Computed values

Formula; System; Theory; Result
gaseous SiFI; name: fluoroiodosilylene; ωB97M-V//ωB97X-D3(BJ); "I 5p weight in the hole orbital created by vertical ionization 50 %; Si 3s weight in the hole orbital created by vertical ionization 23 %; Si 3p weight in the hole orbital created by vertical ionization 19 %; F 2p weight in the hole orbital created by vertical ionization 4 %; root-mean-square orbital radius r_rms of the electron removed by vertical ionization 2.0 Å"
gaseous GeHI; name: iodogermylene; ωB97M-V//ωB97X-D3(BJ); "I 5p weight in the hole orbital created by vertical ionization 58 %; Ge 4p weight in the hole orbital created by vertical ionization 19 %; H 1s weight in the hole orbital created by vertical ionization 11 %; Ge 4s weight in the hole orbital created by vertical ionization 10 %; root-mean-square orbital radius r_rms of the electron removed by vertical ionization 2.1 Å"